Simulation summary

[WC] ordered In₀.₂Al₀.₈P₀.₆Sb₀.₄ [R3m, No. 160]: hole conductivity effective mass (directional harmonic mean) = 0.227 m_e
[DFT-PBEsol] In3GaAl2AsSb5 [P1] (remark: doubtful: the gap is so narrow that the bands may be inverted): hole conductivity effective mass (directional harmonic mean) = 0.047 m_e
[rVV10] TiS₃ [Cmcm, No. 63], ultrathin sheet, layer count 1: hole conductivity effective mass (directional harmonic mean) = 0.483 m_e
[MGGAC] Li₃BrI₂ [Imm2, No. 44] (remark: doubtful): hole conductivity effective mass (directional harmonic mean) = 1.290 m_e
[HISS] Rb₃NbS₂Te₂ [Fmm2, No. 42] (remark: doubtful): hole conductivity effective mass (directional harmonic mean) = 0.989 m_e
[DFT-PBEsol] SrCuBiS₃ [P2₁/m, No. 11] (remark: doubtful): hole conductivity effective mass (directional harmonic mean) = 1.338 m_e
[TASK] ordered MoSSe₀.₅Te₀.₅ [C2/m, No. 12]: hole conductivity effective mass (directional harmonic mean) = 1.101 m_e
[mBEEF] ordered Cs₀.₅Rb₀.₅YSe₂ [P-6m2, No. 187]: hole conductivity effective mass (directional harmonic mean) = 0.684 m_e
[DFT (r2SCAN)] MgCd₅S₂Se₄ [Cm, No. 8]: hole conductivity effective mass (directional harmonic mean) = 0.371 m_e
[rev-vdW-DF2] ordered Mo₀.₇₅W₀.₂₅O₂F₂ [Imm2, No. 44] (remark: doubtful): hole conductivity effective mass (directional harmonic mean) = 1.800 m_e
[HSEsol] Na₂LaSbS₄ [P2/m, No. 10]: hole conductivity effective mass (directional harmonic mean) = 0.456 m_e, VRH shear modulus G = 27.06 GPa, VRH-averaged elastic modulus E = 67.72 GPa, ω_max(Γ) of the simulation cell = 275.1 cm^-1, νH = 0.251, longitudinal sound velocity vl (polycrystalline) = 4.610 km s⁻¹
[DFT-PBEsol] Na3Ba2CaSb2Bi [Amm2]: hole conductivity effective mass (directional harmonic mean) = 0.242 m_e, energy of mixing ΔE_mix (reference states: Na₃Ba₃Sb₂Bi and Na₃Ca₃Sb₂Bi, both in space group P-62m) = 2.510 meV per atom
[DFT (r2SCAN)] Al4CS4 [Cmc21]: hole conductivity effective mass (directional harmonic mean) = 0.845 m_e
[DFT (LDA)] CsRbCdSnTe₄ [I222, No. 23]: hole conductivity effective mass (directional harmonic mean) = 0.505 m_e
[rev-vdW-DF2] CdGeBr4 [C2/m] (remark: doubtful): hole conductivity effective mass (directional harmonic mean) = 1.344 m_e
[r²SCAN+D3(BJ)] ordered InSe₀.₇₅S₀.₂₅ [Pm, No. 6]: hole conductivity effective mass (directional harmonic mean) = 0.253 m_e
[r²SCAN-L] ordered LiBr₀.₅I₀.₅ [I-42d, No. 122]: hole conductivity effective mass (directional harmonic mean) = 1.572 m_e
[r²SCAN+D3(BJ)-ATM] KGaPo₂ [I4/mcm, No. 140]: hole conductivity effective mass (directional harmonic mean) = 0.501 m_e
[hybrid DFT (HSE06)] ordered AgGa₀.₅Al₀.₅O₂ [I-4, No. 82]: hole conductivity effective mass (directional harmonic mean) = 2.397 m_e
[rev-vdW-DF2] SnPt2Se6 [P-31m], sheet, 1 layer (remark: doubtful): hole conductivity effective mass (directional harmonic mean) = 0.678 m_e
[DFT (r2SCAN)] BeZn3TeS3 [R3m]: hole conductivity effective mass (directional harmonic mean) = 0.412 m_e, VRH shear modulus G = 37.78 GPa, VRH-averaged elastic modulus E = 96.80 GPa, ω_max(Γ) of the simulation cell = 504.2 cm^-1, energy of mixing ΔE_mix (reference states: BeZn₃Te₄ and BeZn₃S₄, both in space group P-43m) = 61.49 meV per atom, νH = 0.281
[r²SCAN+D3(BJ)] Li₂TeI₆ [R-3, No. 148]: hole conductivity effective mass (directional harmonic mean) = 1.308 m_e
[DFT-PBEsol] Sc2TaNbO8 [Immm]: hole conductivity effective mass (directional harmonic mean) = 2.087 m_e, VRH shear modulus G = 93.38 GPa, VRH-averaged elastic modulus E = 242.6 GPa, ω_max(Γ) of the simulation cell = 806.3 cm^-1, νH = 0.299, longitudinal sound velocity vl (polycrystalline) = 7.514 km s⁻¹
[DFT-PBEsol] MgGa2SnN4 [Pmm2] (remark: doubtful): hole conductivity effective mass (directional harmonic mean) = 1.208 m_e
[TASK] SnZnSSe [P3m1, No. 156]: hole conductivity effective mass (directional harmonic mean) = 0.523 m_e
[BLYP] ordered Cd₀.₇₅Mg₀.₂₅S [Cm, No. 8]: hole conductivity effective mass (directional harmonic mean) = 0.418 m_e
[DFT-PBEsol] K₂PdS₂ [Pbam, No. 55]: hole conductivity effective mass (directional harmonic mean) = 1.254 m_e, VRH shear modulus G = 16.16 GPa, VRH-averaged elastic modulus E = 42.07 GPa, νH = 0.302, longitudinal sound velocity vl (polycrystalline) = 4.056 km s⁻¹, speed of sound (shear waves, polycrystal) = 2.161 km s⁻¹
[r²SCAN+D3(BJ)] PbMnBr₄ [P2/m, No. 10] (remark: doubtful): hole conductivity effective mass (directional harmonic mean) = 1.495 m_e
[DFT-PBEsol] SrTeH₆ [C2/m, No. 12] (remark: doubtful): hole conductivity effective mass (directional harmonic mean) = 0.540 m_e
[DFT (r2SCAN)] Ir₄Bi₃AsS₄ [R3, No. 146]: hole conductivity effective mass (directional harmonic mean) = 0.437 m_e, VRH shear modulus G = 85.39 GPa, VRH-averaged elastic modulus E = 213.6 GPa, energy of mixing ΔE_mix (reference states: IrBiS and IrAsS, both in space group P213) = 45.08 meV per atom, νH = 0.251, longitudinal sound velocity vl (polycrystalline) = 4.691 km s⁻¹
[DFT (r2SCAN)] AuCuSeS3 [P21/m]: hole conductivity effective mass (directional harmonic mean) = 1.125 m_e
[HISS+SOC] SrLaCuSe₃ [P2₁/m, No. 11] (remark: doubtful): hole conductivity effective mass (directional harmonic mean) = 0.846 m_e